Calculated properties

We ran AM05 on a neutral Sb vacancy defect (Vac_Sb) (next to 2 Al and 2 Ga) in GaAl3Sb4 [Amm2] (32-atom cell, from the pure elements) (remark: doubtful: it includes the strain energy of another functional's geometry) and found that its formation enthalpy is 3.3 eV.
We ran HSE on a neutral Ge-on-Ti antisite (Ge_Ti) in TiRuGe [Pnma] (24-atom cell, from the pure elements) (remark: doubtful: it includes the strain energy of another functional's geometry) and found that its formation enthalpy is 2.7 eV.
We ran GGA-PBEsol on a neutral Te-on-Se antisite (Te_Se) in PbCd3SeTe3 [Pmm2] (32-atom cell, from the pure elements) and found that its formation enthalpy is 0.4 eV.
We ran r2SCAN+SOC on a neutral Al-on-In antisite in InAl3N4 [P21] (32-atom cell, from the pure elements) (remark: doubtful: it includes the strain energy of another functional's geometry) and found that its formation enthalpy is -3.0 eV.
We ran GGA-PBEsol on a neutral Al-on-As antisite (Al_As) (site 2 of 3) in Al6PAs5 [Cm] (36-atom cell, from the pure elements) and found that its formation enthalpy is 3.8 eV.
When a neutral Al-on-C antisite in Ti8AlC4 [C2/m] (26-atom cell, from the pure elements) is calculated with HSE (remark: doubtful: it includes the strain energy of another functional's geometry), the formation enthalpy is 5.7 eV.
We ran GGA-PBEsol on a neutral Sn-on-Si antisite in SnGe2SiSe8 [P-4] (48-atom cell, from the pure elements) and found that its formation enthalpy is 0.4 eV.
We ran WC on a neutral native Hf interstitial (Hf_i) in Hf3Pd4Bi2Sb2 [Fmm2] (33-atom cell, from the pure elements) (remark: doubtful: it includes the strain energy of another functional's geometry) and found that its formation enthalpy is 0.4 eV.
When a neutral native B interstitial (B_i) in magnesium boron nitride [P4/mmm] (56-atom cell, from the pure elements) is calculated with HSE (remark: doubtful: it includes the strain energy of another functional's geometry), the formation enthalpy is 1.9 eV.
When a neutral Se-on-S antisite (Se_S) (site 2 of 2) in Pb4S3Se [Cmmm] (32-atom cell, from the pure elements) is calculated with r²SCAN, the formation enthalpy is 0.0 eV.
We ran r²SCAN on a neutral Ca vacancy defect (Vac_Ca) in Ca2Au4Ga3Sn [P-4m2] (30-atom cell, from the pure elements) and found that its formation enthalpy is 3.2 eV.
When a neutral Mg vacancy defect (Vac_Mg) in MgSc2In [Fm-3m] (32-atom cell, from the pure elements) is calculated with LDA (remark: doubtful: it includes the strain energy of another functional's geometry), the formation enthalpy is 1.2 eV.
We ran MACE-MPA-0 (machine-learned potential) on a neutral Pd-on-Hf antisite (Pd_Hf) (next to 6 Hf, 4 Pd and 5 Si) in Hf3PdNiSi3 [Amm2] (48-atom cell, from the pure elements) and found that its formation enthalpy is 1.2 eV.
When a neutral Se vacancy (site 2 of 4) in Hf2TaSe4Te2 [P3m1] (36-atom cell, from the pure elements) is calculated with rVV10, the formation enthalpy is 3.8 eV.
We ran OFR2 on a neutral Mg vacancy defect (Vac_Mg) in MgScPdNi [F-43m] (32-atom cell, from the pure elements) (remark: doubtful: it includes the strain energy of another functional's geometry) and found that its formation enthalpy is 2.3 eV.
When a neutral C interstitial in Hf4SiN3 [P63/mmc] (48-atom cell, from the pure elements) is calculated with LDA (remark: doubtful: it includes the strain energy of another functional's geometry), the formation enthalpy is 0.0 eV.
We ran HSE on a neutral Ru vacancy defect (Vac_Ru) in ScRuRh2B [P4/mmm] (30-atom cell, from the pure elements) (remark: doubtful: it includes the strain energy of another functional's geometry) and found that its formation enthalpy is 1.2 eV.
When a neutral Mg-on-Sr antisite (Mg_Sr) (next to 12 Ag, 3 Mg and 1 Sr) in Sr3MgAg8 [Cm] (36-atom cell, from the pure elements) is calculated with optB88-vdW (remark: doubtful: it includes the strain energy of another functional's geometry), the formation enthalpy is 0.6 eV.
We ran MACE-MPA-0 (machine-learned potential) on a neutral native Sn interstitial (Sn_i) in Ba2LaPd4Sn3 [P-4m2] (30-atom cell, from the pure elements) (remark: doubtful) and found that its formation enthalpy is 0.8 eV.
When a neutral Ge vacancy defect (Vac_Ge) (site 4 of 5) in Ge5Si [P2_1] (24-atom cell, Si-rich) is calculated with LDA (remark: doubtful: it includes the strain energy of another functional's geometry), the formation enthalpy is 2.5 eV.
We ran r2SCAN+rVV10 on neutral O in an interstitial position (O_i) in Zr3SSe5 [P3m1] (36-atom cell, from the pure elements) and found that its formation enthalpy is -1.6 eV.
We ran GGA-PBEsol on a neutral In-on-Sn antisite (In_Sn) in Cu4In3Sn [Pmm2] (32-atom cell, from the pure elements) and found that its formation enthalpy is 0.1 eV.
When a neutral Mg vacancy (site 1 of 2) in Mg2HgZn2S5 [Cm] (30-atom cell, from the pure elements) is calculated with N12 (remark: doubtful: it includes the strain energy of another functional's geometry), the formation enthalpy is 5.4 eV.
When a neutral Se vacancy defect (Vac_Se) (site 2 of 3) in Pb7Se6Te [P-1] (28-atom cell, from the pure elements) is calculated with PET-OMAD-S (machine-learned potential), the formation enthalpy is 2.2 eV.